When the (10-11) surface of Sc2O3 [P-3m1] (10.3 Å film) is calculated with DFT-PBEsol, the calculated smallest valence-to-conduction band gap at the same k-point is 0.839 eV. Measurements on bulk Sc2O3 (cubic, Ia-3) find a band gap of 6.0 eV. When bismuth on the magnesium site (Bi<sub>Mg</sub>) in MgZn<sub>3</sub>O<sub>4</sub> [P3m1] (1 in every 4 substituted) is calculated with DFT (r2SCAN), the cell parameter a is 3.303 Å, the lattice parameter c is 10.52 Å, the mean dopant–neighbour distance over the 4 closest atoms is 2.226 Å and the ΔV/V (per-atom volumes) is 4.772 %.